Relaxed structures from a DFT study of these cases:
- the reaction O-H* + MoCl5 → O-MoCl4* + HCl on amorphous Ta2O5 with 4.7 OH per nm²
- the reaction MoCl5 → MoCl4* + Cl* (with one of the surface's O pulled off it and onto the Mo in the product's settled form) on amorphous Ta2O5 with 4.7 OH per nm²
- MoCl5 adsorbed on amorphous Ta2O5 with 4.7 OH per nm²

They can include metastable forms and reference structures, such as a clean host or a free molecule. Learned potentials proposed many of the starting structures, and made any amorphous part.

A slab (Cl5H12MoO66Ta24, net moment 1 μB), relaxed in r2SCAN+rVV10 with the first 49 atoms held:
108
Lattice="11.1278 0 0 -0.443 11.4116 0 0 0 32.5" pbc="T T F"
H 3.724 9.519 6
H 2.882 7.387 6.176
O 2.842 9.295 6.318
O 2.924 6.495 6.567
H 0.595 9.244 6.573
H 1.854 0.684 7.546
O 0.745 9.534 7.479
H 6.773 5.905 7.679
O 9.882 7.999 7.74
O 7.698 6.181 7.752
O 4.599 10.292 7.785
O 2.536 0.328 8.125
O 4.84 5.154 8.054
Ta 2.679 9.712 8.248
Ta 3.183 6.081 8.387
O 7.596 0.341 8.471
O 9.711 10.951 8.577
H 5.228 4.592 8.747
O 1.61 5.16 8.701
O 10.525 2.332 8.774
O 10.202 5.142 8.752
Ta 9.133 6.652 8.841
O 3.209 7.957 8.753
Ta 5.841 0.005 9.033
O 1.934 2.64 8.963
Ta 10.502 9.309 9.037
O 4.866 1.625 9.154
Ta 9.224 1.087 9.33
Ta 0.372 3.85 9.551
O 7.918 2.576 9.663
O 1.227 9.526 9.707
Ta 3.028 1.444 9.814
O 8.508 8.423 9.819
O 3.427 10.754 9.916
O -0.254 7.551 10.128
O 3.652 5.792 10.381
O 8.093 5.994 10.474
O 5.946 4.169 10.618
O 5.814 10.594 10.649
Ta 7.89 4.029 10.814
O 9.86 3.814 10.904
O 9.649 0.663 11.041
O 5.704 8.032 10.97
O 10.435 9.963 11.014
O 1.763 1.004 11.234
O 3.557 2.826 11.165
O 1.224 3.877 11.188
Ta 7.494 7.897 11.373
O 2.809 8.551 11.393
Ta 4.338 4.618 11.543
Ta 0.821 8.439 11.548
Ta 4.371 9.533 11.66
Ta 0.237 -0.001 12.21
O 1.281 6.735 12.418
O -0.046 2.047 12.526
O 7.77 9.382 12.466
O 7.996 3.526 12.594
Ta 1.919 2.727 12.685
O 1.006 9.99 12.718
O 3.711 11.147 12.653
O 10.288 8.086 12.768
O 5.386 5.468 12.901
Ta 10.023 3.59 12.983
O 2.946 4.543 12.963
O 9.981 5.429 12.977
O 7.724 6.796 12.987
O 4.833 8.922 13.353
O 1.682 0.924 13.655
O 9.734 11.133 13.688
O 0.787 3.92 13.793
O 3.538 2.319 13.892
Ta 1.73 5.821 14.007
Ta 9.675 6.994 14.107
Ta 8.259 10.126 14.186
O 6.744 11.207 14.209
Ta 3.409 0.232 14.287
Ta 6.547 5.893 14.321
O 3.087 7.074 14.314
H 4.064 2.969 14.376
O 9.443 3.14 14.754
O 0.19 6.602 14.935
O 8.628 8.412 14.948
O 2.938 9.924 15.03
O 8.377 5.635 15.143
Ta 4.103 8.416 15.196
O 4.953 0.731 15.33
O 6.33 4.239 15.27
O 5.722 7.165 15.289
Ta 8.079 3.732 15.903
Ta 6.62 0.279 16.066
Cl 2.496 4.836 16.113
O 5.505 9.633 16.125
O 7.435 1.981 16.165
O 8.042 10.73 16.164
Cl 0.131 9.756 16.38
Cl 2.305 1.109 16.601
H 6.086 9.093 16.674
O 3.495 7.799 16.87
H 8.514 10.46 16.982
H 3.1 6.936 17.07
O 8.545 4.181 17.648
O 6.323 0.177 17.921
Mo 0.271 11.376 18.027
H 9.117 3.682 18.249
Cl 10.955 2.103 18.334
H 5.581 11.005 18.618
Cl 9.365 10.521 18.885
O 1.297 10.933 19.237
